Calculated properties

Task: estimate the r2SCAN+rVV10 result for the band of the O-H stretch of hydrogen-bonded OH bonded to Si (the lower in wavenumber of 2 such; one mode per cell) at the reacting site after the step O-H* + SiMe3(NMe2) → O-SiMe3* + HNMe2 on alpha-quartz SiO$_{2}$(0001) carrying 9.7 geminal silanols per square nanometre (1.4 nm² cell) (remark: such values missed their lab check in r2SCAN+rVV10; the product may have lower forms).
Answer: harmonic wavenumber 3338 cm-1 and harmonic wavenumber with D in place of H 2438 cm-1